Compound & Space group & Case & Theory & Remark & ¹⁷O isotropic hyperfine coupling constant [MHz] & ¹⁷O anisotropic hfi parameter (A∥ − a)/2 [MHz] & ¹⁷O quadrupolar coupling constant C_Q [MHz] & η & ∫(ρ↑ − ρ↓) dV over the atom's Voronoi cell [electrons] & s-orbital spin population in the atom's PAW sphere [electrons] \\
\hline
HfO2 & Pca21 & C on O's site next to C on O's site, charge +1, spin 1/2, on the O site with 4 Hf at a mean 2.18 Å and the O site with 4 Hf at a mean 2.18 Å, about C1 symmetry, nucleus: O with 4 Hf at 2.12 to 2.26 Å, 2.82 Å from the atom with the most spin & HSE06 & the electron may be partly the host's own & -6.69 & -2.32 & -1.57 & 0.46 & 0.018 & 0.001 \\